First-principles data

| Crystal | System | Functional | Remark | Relative free energy of the product complex (PC) at 25 °C, with the sum of the isolated reactants set to zero [kJ/mol] |
|---|---|---|---|---|
| the aqueous cleavage of the Si-N bond of SiCl(OH)2-NHSiH3 (a cluster model of nitride with leftover Cl) by OH⁻ with N(CH3)4⁺ | 3 further explicit waters, etchant at 1 mol/L, its parts already together, associative path | ωB97M-V/SMD//B3LYP-D4 | this method missed its lab check | -57.5 |